Computed values

When a neutral Ti vacancy defect (site 3 of 3) in monoclinic N3Ti2Zr in P2/m, no. 10 (relative to the pure elements, supercell of 24 atoms) is calculated with LDA (remark: doubtful: it includes the strain energy of another functional's geometry), the defect formation enthalpy ΔH_f is 5.00 eV.

When a neutral Bi vacancy defect in tetragonal BiLa4Sb in I4mm, no. 107 (relative to the pure elements, supercell of 30 atoms) is calculated with PBEsol (remark: doubtful: it includes the strain energy of another functional's geometry), the defect formation enthalpy ΔH_f is 4.02 eV.

We ran revTPSS on a neutral W vacancy defect in trigonal CMoSiW in P3m1, no. 156 (relative to the pure elements, supercell of 36 atoms) (remark: doubtful: it includes the strain energy of another functional's geometry) and found that its defect formation enthalpy ΔH_f is 3.49 eV.

We ran PBEsol on a neutral P interstitial in Ga2AlNP2 in Imm2 (30-atom cell, from the pure elements) and found that its defect formation enthalpy ΔH_f is 0.66 eV.

When a neutral Ag-on-In antisite in alpha′-Ag3In in Pm-3m (32-atom cell, Ag-rich) is calculated with MACE-MPA-0 (machine-learned potential), the defect formation enthalpy ΔH_f is -0.09 eV.

When a neutral S vacancy defect (5-fold site) in a sheet of BiFS2Sr (relative to the pure elements, supercell of 20 atoms) is calculated with PET-MAD-S 1.6+D3(BJ) (machine-learned potential), the defect formation enthalpy ΔH_f is 2.32 eV.

We ran r2SCAN on a neutral S self-interstitial in rhombohedral NaS2Y in R-3m, no. 166 (relative to the pure elements, supercell of 28 atoms) and found that its defect formation enthalpy ΔH_f is 1.68 eV.

When a neutral Te vacancy in MgPbSeTe in R3m (28-atom cell, from the pure elements) is calculated with r2SCAN, the defect formation enthalpy ΔH_f is 1.92 eV.

When a neutral O vacancy (4-fold site) in CdZnSn2O6 in R3 (40-atom cell, from the pure elements) is calculated with r2SCAN, the defect formation enthalpy ΔH_f is 3.86 eV.

We ran MACE-MPA-0 (machine-learned potential) on a neutral P vacancy (site 2 of 6) in InAl5P6 in P3m1 (48-atom cell, from the pure elements) and found that its defect formation enthalpy ΔH_f is 3.60 eV.

When a neutral Li-on-Na antisite in tetragonal Cl8Li2MnNa4 in I4/mmm, no. 139 (relative to the pure elements, supercell of 30 atoms) is calculated with SevenNet-0 (machine-learned potential), the defect formation enthalpy ΔH_f is 0.05 eV.

We ran SCAN on a neutral Se vacancy defect (next to 3 Ge and 3 Se) in rhombohedral GeSb2Se4 in R-3m, no. 166 (relative to the pure elements, supercell of 28 atoms) (remark: doubtful: it includes the strain energy of another functional's geometry) and found that its defect formation enthalpy ΔH_f is 0.00 eV.

When a neutral Si-on-N antisite in chalcopyrite MgN2Si in I-42d, no. 122 (relative to the pure elements, supercell of 32 atoms) is calculated with rSCAN (remark: doubtful: it includes the strain energy of another functional's geometry), the defect formation enthalpy ΔH_f is 8.29 eV.

When a neutral Mo-on-W antisite (site 1 of 2) in trigonal MoS4Se2W2 in P3m1, no. 156 (relative to the pure elements, supercell of 36 atoms) is calculated with MACE-MPA-0+D3(BJ) (machine-learned potential), the defect formation enthalpy ΔH_f is -0.19 eV.

When a neutral O vacancy defect (next to 1 Si) in tetragonal ordered Zn2Ge0.5Si0.5O4 in I-4, no. 82 (relative to the pure elements, supercell of 28 atoms) is calculated with LDA, the defect formation enthalpy ΔH_f is 5.49 eV.

We ran PBE+D3(BJ) on a neutral Zn vacancy in wurtzite ZnTe in P63mc (under +1% of biaxial strain in the (0001) plane, 36-atom cell, Zn-rich) (remark: doubtful: it includes the strain energy of another functional's geometry) and found that its defect formation enthalpy ΔH_f is 2.48 eV.

We ran WC on a neutral B interstitial defect in trigonal ordered W0.75Mo0.25N in P3m1, no. 156 (relative to the pure elements, supercell of 32 atoms) (remark: doubtful: it includes the strain energy of another functional's geometry) and found that its defect formation enthalpy ΔH_f is 0.24 eV.

We ran PBEsol on a neutral S-on-Sn antisite in kesterite-type Cu2S4SnZn (relative to the pure elements, supercell of 32 atoms) and found that its defect formation enthalpy ΔH_f is 2.91 eV.

We ran r2SCAN on a neutral P vacancy (site 6 of 6) in In2GaP3 in P3m1 (36-atom cell, from the pure elements) and found that its defect formation enthalpy ΔH_f is 3.63 eV.

We ran rSCAN on a neutral Ba vacancy defect in tetragonal Al4Ba in I4/mmm, no. 139 (Al-rich limit, 45-atom supercell) (remark: doubtful: it includes the strain energy of another functional's geometry) and found that its defect formation enthalpy ΔH_f is 1.68 eV.

When a neutral P-on-As antisite (next to 4 Al) in trigonal Al2As2InP in P3m1, no. 156 (relative to the pure elements, supercell of 54 atoms) is calculated with PBEsol, the defect formation enthalpy ΔH_f is -0.20 eV.

When a neutral C vacancy defect in rhombohedral CHf2N3Zr2 in R-3m, no. 166 (relative to the pure elements, supercell of 32 atoms) is calculated with PET-MAD-S 1.6 (machine-learned potential), the defect formation enthalpy ΔH_f is 1.92 eV.

We ran PBE on a neutral Ti-on-Nb antisite in rhombohedral C2NbTi in R-3m, no. 166 (relative to the pure elements, supercell of 28 atoms) (remark: doubtful: it includes the strain energy of another functional's geometry) and found that its defect formation enthalpy ΔH_f is -0.59 eV.

We ran r2SCAN+rVV10 on a neutral Ge vacancy (site 2 of 4) in Sn2Ge2SSe3 in Pm (32-atom cell, from the pure elements) and found that its defect formation enthalpy ΔH_f is 1.39 eV.